Computed values

Within HISS, a (101)-oriented slab of Sc2ZrGa2 (ca. 12 Å thick, in the ordered crystal's own setting) is found to have a calculated band gap of 0.00 eV.
Rh4Pd in Immm, no. 71 was studied in HSE06 hybrid DFT, where its calculated band gap equals 0.00 eV.
H3CdSBr3 in P1 was studied in DD-r²SCANH, where its calculated band gap equals 4.81 eV.
Within evGW0@r²SCAN, InSbS2 in Cm, no. 8 is found to have a calculated band gap of 0.63 eV.
Within HSE06 hybrid DFT, the (110) surface of BeSnSb2 in I-42d (19.2 Å film) is found to have a calculated band gap of 0.45 eV.
ordered Pb2SnSTe1.5Se0.5 in Cm, no. 8 was studied in DFT (PBEsol) (remark: doubtful: the gap is so narrow that the bands may be crossed or inverted), where its calculated band gap equals 0.13 eV.
MoVPt2Se8 in P2, no. 3 was studied in MN15-L (remark: doubtful), where its calculated band gap equals 0.00 eV.
CoSi in Pnma, no. 62 was studied in DFT-LDA, where its calculated band gap equals 0.00 eV.
Within HSE06 hybrid DFT, the (110) facet of filled Re3B-type V3PN (slab thickness = 5.9 Å) is found to have a calculated band gap of 0.00 eV. In experiments on bulk V3PN (filled Re3B type, Cmcm), the band gap is 0 eV (a metal, no gap).
Within HSE06+D3(BJ), a 2D form of Hf2SiAsTe2 in P-4m2, no. 115 (1L) is found to have a calculated band gap of 0.00 eV.
Within r²SCAN+D3(BJ), ordered In0.2Ga0.6Al0.2Sb in Cm, no. 8 is found to have a calculated band gap of 0.50 eV.
The (10-10) facet of PdNi2Au3Sn6 in P-3m1, no. 164 (slab thickness = 10.7 Å) was studied in r2SCAN meta-GGA, where its calculated band gap equals 0.00 eV.
Within r2SCAN meta-GGA, the (001) facet of TiTa5W6 in Immm, no. 71 (slab thickness = 13.6 Å) is found to have a calculated band gap of 0.00 eV.
Within DFT-LDA, the (100) facet of Ca2AsH in P4/nmm, no. 129 (slab thickness = 8.7 Å) is found to have a calculated band gap of 1.10 eV.
The (110) facet of CuInSn2 in P4/mmm, no. 123 (slab thickness = 9.1 Å) was studied in HSE06 hybrid DFT, where its calculated band gap equals 0.00 eV.
Within HSE12s, ordered W0.25Mo0.75P1.5As0.5 in Cm, no. 8 is found to have a calculated band gap of 0.00 eV.
Within PBEsol+DMFT, the (110) surface of Ni2Ge3O8 in C2/m (9.8 Å film) is found to have a calculated band gap of 3.75 eV.
Within DFT (PBEsol), Cs2In2As2O in C2/m, no. 12 is found to have a calculated band gap of 0.96 eV.
Within HSE06 hybrid DFT, Mn3Co3Si2 in R3m, no. 160 is found to have a calculated band gap of 0.00 eV.
The (10-10) facet of Mg6PtGa2 in P-62m, no. 189 (slab thickness = 6.7 Å) was studied in HSE06 hybrid DFT, where its calculated band gap equals 0.00 eV.
Within HSEsol, a (110)-oriented slab of MgSc3In2 (about 8 Å thick, with thallium in place of the outermost indium) is found to have a calculated band gap of 0.00 eV.
Within HSE06 hybrid DFT, ordered Hf0.5Ti1.5Ga in Pmc21, no. 26 is found to have a calculated band gap of 0.00 eV.
The (010) facet of ZrCuGaSe3 in Cmcm, no. 63 (slab thickness = 13.4 Å) was studied in HSE06 hybrid DFT, where its calculated band gap equals 1.08 eV.
The (001) facet of Au2Cu in I4/mmm, no. 139 (slab thickness = 17.2 Å) was studied in HSEsol+SOC, where its calculated band gap equals 0.00 eV.
Ag3InSn2 in Cmcm, no. 63 was studied in HSE06 hybrid DFT, where its calculated band gap equals 0.00 eV.
Within r²SCAN+SOC, Sc3AgRh2Ge3 in Amm2, no. 38 is found to have a calculated band gap of 0.00 eV.
Within HSE06 hybrid DFT, MgIrZn2 in I4/mmm, no. 139 is found to have a calculated band gap of 0.00 eV.
ZrTiPdIn in P4mm, no. 99 was studied in WC, where its calculated band gap equals 0.00 eV.
The (110) surface of HfTiGe4 in C2/m (5.9 Å film) was studied in HSE06 hybrid DFT, where its calculated band gap equals 0.00 eV.
Ti5C4O in Immm, no. 71 was studied in DFT (PBEsol), where its calculated band gap equals 0.00 eV.
Within HSE06 hybrid DFT, the (100) surface of AgInSe2 in Pna21 (11.0 Å film) is found to have a calculated band gap of 1.62 eV. When bulk AgInSe2 (chalcopyrite, I-42d) is measured, the band gap is 1.24 eV.
Ta11Ru in Immm, no. 71 was studied in HISS, where its calculated band gap equals 0.00 eV.